DFT results

crystal  case  method  remark  log10 of the rate constant of crossing the barrier in s⁻¹ (from the adsorbed state, 300 °C)  log10 of the rate constant of crossing the barrier in s⁻¹ (from the adsorbed state, 400 °C)
α-cristobalite SiO2(101) with 4.9 single silanols per nm²  reaction O-WF5* + H2S → O-WF4(SH)* + HF (co-reactant's ligand exchange; following O-H* + WF6 → O-WF5* + HF; the grafted W is bonded to one O of the surface), 1.63 nm² cell  transition-state theory on rev-vdW-DF2//r2SCAN+rVV10  r2SCAN+rVV10 missed its lab check on barriers; a higher saddle may lie on the way  0.8  2.0